According to HSE06, Mn_P⁰ in RhMnCaP2 (I-4m2) (25 atoms per supercell, pure elements as reference) (remark: doubtful: it includes the strain energy of another functional's geometry) has a formation energy E_f of -4.4 eV.
At the PBEsol level, C_P (next to 2 Ga and 2 In) in Ga2In3P2As3 (Cm) (1 of 6 replaced) shows a substitution energy E_sub of 2.9 eV.